Simulation summary

| compound | space group | case | functional | remark | highest zone-center phonon [cm⁻¹] |
|---|---|---|---|---|---|
| fluorite-type PtSn2 | #225 | - | r²SCAN | without LO-TO splitting | 142 |
| Hf2CrN | P63/mmc | - | HSE06 | not the ground state; doubtful; without LO-TO splitting | 526 |
| Ga2AsSb | #156 | pressure: 6 GPa | PBEsol | without LO-TO splitting | 280 |
| chalcopyrite ZnSnN2 | - | - | LDA | without LO-TO splitting | 645 |
| HgZn2CdTe4 | #6 | - | HSE06 | without LO-TO splitting | 175 |
| Cs2AgRhH6 | #164 | - | HISS | without LO-TO splitting | 1872 |
| Cs4SSe | #123 | - | PET-OMat-S (machine-learned potential) | without LO-TO splitting | 140 |
| RuO4 | #15 | pressure: 6 GPa | HSE06+D3 | without LO-TO splitting | 1049 |